OFR2 run on RhAsP in P1, #1, neutral H(i), vs. pure elements, 36 atoms/cell (remark: doubtful: it includes the strain energy of another functional's geometry) finished: defect formation energy = 1.07 eV
DFT (r2SCAN) run on wurtzite MgTe in P63mc, Mo substituting for Mg, 1 in 24 finished: calculated widest gap near the Fermi level = 1.064 eV, calculated gap between filled and empty levels = 0.533 eV; vs experiment: undoped MgTe (β, wurtzite, P63mc): band gap 3.49 eV (direct)
DFT (r2SCAN) run on BaCu2Si (barium copper silicide) in P63/mmc, #194, (10-10) surface plane, 7.2 Å thick finished: mean distance to the nearest neighbour = 2.531 Å, distance between the film's outermost nuclei = 6.001 Å, shortest distance between two atoms = 2.322 Å
DFT (PBEsol) run on CsRb3OBr2 in Immm, #71 finished: energy of formation = -1.49 eV/atom
rMS-RPBEl run on CsCl-type VRu, Ni(V), 1/16 substitution finished: density of states within about 0.4 eV of the Fermi level = 1.220 states/eV per atom
DFT (r2SCAN) run on Ba2RuInO6 in Fm-3m, P substituting for O, 1 in 18 (remark: not the ground state) finished: mean distance from the doped site to its 2 nearest neighbours = 2.258 Å, change in volume per atom = 4.545 %
hybrid DFT (HSE06) run on NaP2SbS6 in P21, #4 finished: calculated widest gap near the Fermi level = 3.115 eV, calculated gap between filled and empty levels = 3.115 eV
DFT (PBEsol) run on TiTaAlC in P-6m2, S substituting for C, 1 in 8 finished: substitution energy = 1.02 eV
HSE12s run on TaMnGe (tantalum manganese germanide) in P-62m, #189, (10-10) surface plane, 22.2 Å thick (remark: doubtful: the result may owe much to the strain of another method's geometry) finished: net moment = 1.03 μB/atom
optB88-vdW run on NbCuSn in Pnma, (010) surface, 7.8 Å film finished: density of states within about 0.2 eV of the Fermi level = 0.572 states/eV per atom
DFT (PBEsol) run on PbGe3 (lead germanide) in P-4m2, #115, neutral Ge(Pb), calculated in a cell of 32 atoms finished: mean outward shift of the defect site's first shell of neighbours = -0.184 Å, largest shift of a host atom = 0.184 Å
PBEsol+DMFT run on Ni3AuSn2Bi intermetallic in P1, #1 finished: largest lasting moment of a d shell in the paramagnet = 0.060 μB, largest instantaneous moment of a d shell = 0.969 μB, mass enhancement of the quasiparticles = 1.230
DFT (r2SCAN) run on SbAs2Se6 in C2/c, #15 finished: calculated band gap = 0.00 eV
HSEsol run on LaIrCoSi2 (lanthanum iridium cobalt silicide) in I-4m2, #119, neutral V(Si), calculated in a cell of 25 atoms finished: density of states within about 0.4 eV of the Fermi level = 0.369 states/eV per atom
DFT (r2SCAN) run on LiLa2FeO6 (lithium lanthanum iron oxide) in R-3, #148, Zr(La), 1/8 substitution (remark: not the ground state) finished: lattice constant a = 5.455 Å, lattice constant c = 13.08 Å, change in volume per atom = 0.197 %
PET-OMat-S (machine-learned potential) run on Hf6PdIn2 intermetallic in P-62m, #189, neutral In(Hf) (13-fold site), vs. pure elements, 27 atoms/cell finished: defect formation energy = 0.27 eV
hybrid DFT (HSE06) run on α-NiMoO4, Cr(Ni) (site 2 of 2), 1/4 substitution (remark: doubtful: it includes the strain energy of another functional's geometry) finished: substitution energy = -0.54 eV
hybrid DFT (HSE06) run on La4RhPd in P4/mcc, (101) surface, 7.1 Å film finished: work function = 2.76 eV
MACE-MPA-0 (machine-learned potential) run on InAuAs2 (indium gold arsenide) in C2/m, #12, (010) surface plane, 7.4 Å thick finished: surface energy = 0.46 J/m2
DFT (r2SCAN) run on ScZrRuIn in P4mm, (110) surface, 4.5 Å film finished: surface energy = 1.44 J/m2
hybrid DFT (HSE06) run on CaY2In9 intermetallic in P4/mmm, #123, neutral O(i), calculated in a cell of 24 atoms finished: density of states within about 0.4 eV of the Fermi level = 0.358 states/eV per atom
hybrid DFT (HSE06) run on Ag3AsS4 in I-42m, #121 finished: calculated band gap = 1.60 eV
r²SCAN+SOC run on TiNbMoAl in P4mm, Hg substituting for Al, 1 in 8 finished: substitution energy = 0.93 eV
hybrid DFT (HSE06) run on ZnTe in Pmmn, (010) surface, 13.2 Å film finished: electron affinity = 3.13 eV; vs experiment: ZnTe (cubic, F-43m): electron affinity 3.5 eV
DFT (r2SCAN) run on LaCoIrGe2 (lanthanum cobalt iridium germanide) in I-4m2, #119 finished: lattice constant a = 4.111 Å, lattice constant c = 10.63 Å, density = 9.901 g/cm³, mean distance to the nearest neighbour = 2.577 Å, shortest distance between two atoms = 2.417 Å
hybrid DFT (HSE06) run on VNiGe (vanadium nickel germanide) in P21/m, #11, (010) surface plane, 10.1 Å thick finished: work function = 4.62 eV
DFT-LDA run on Ag2Cu7 intermetallic in I4/mmm, #139, (110) surface plane, 7.7 Å thick (remark: doubtful: it includes the strain energy of another functional's geometry) finished: surface energy = 1.67 J/m2
SevenNet-l3i5 (machine-learned potential) run on Sc4CoCu3 intermetallic in P4/mmm, #123, (110) surface plane, 8.9 Å thick finished: surface energy = 0.93 J/m2
r²SCAN+SOC run on Ti4V3C3N4 in R3m, #160 finished: density of states within about 0.4 eV of the Fermi level = 0.486 states/eV per atom
MGGAC run on Ca8Rh intermetallic in Fm-3m, #225, (111) surface plane, 6.4 Å thick (remark: doubtful) finished: work function = 2.75 eV
DFT-LDA run on Sn3P4 (tin phosphide) in R-3m, #166 finished: density of states within about 0.4 eV of the Fermi level = 0.315 states/eV per atom
r²SCAN+SOC run on Nb4W3Mo2 intermetallic in P-3m1, #164, (10-10) surface plane, 7.8 Å thick (remark: doubtful) finished: density of states within about 0.2 eV of the Fermi level = 0.872 states/eV per atom